Simulation summary

Crystal  Symmetry  System  experiment  Method  Remark  Ionisation energy [eV]
zinc-blende CdTe  F-43m  (110) surface, 6.8 Å film  ionisation energy 5.78 eV ((110) face, photothreshold)  revPBE+D3  -  5.08
polar orthorhombic zirconia(100) surface  -  5.3-Å-thick slab  -  GGA-PBE  -  7.27
In2Ga2AlAs5  R3m  (11-20) surface, 4.2 Å film  -  GGA-PBE  -  5.28
tungsten ditelluride (WTe2)  R3m  two-dimensional crystal, 2-layer  -  rVV10  doubtful  4.83
ordered InSe0.5S0.5  P3m1  two-dimensional crystal, 1L  -  revPBE+D3(BJ)  doubtful  6.22
MoTeSe  C2/m  two-dimensional crystal, 1L  -  HSE06@PBE  -  5.07
Janus SnSSe  -  two-dimensional crystal, 4-layer  -  DFT-LDA  doubtful  6.59
lutetium tantalate (LuTaO4)  Pc  (010)-oriented surface, 15.1-Å-thick slab  -  revPBE  -  7.05
K2HgO2(100) surface  I4/mmm  7.8-Å-thick slab  -  MS2  -  2.86
WTeSe  C2/m  two-dimensional crystal, 1L  -  rev-vdW-DF2  -  4.87
Mg3SSeTe(100) surface  Imm2  8.5-Å-thick slab  -  GGA-PBEsol  -  5.59
alpha-molybdenum trioxide  Pnma  two-dimensional crystal, 2-layer  MoO3 (Pnma): ionisation energy 9.5 eV  r²SCAN+rVV10  -  8.86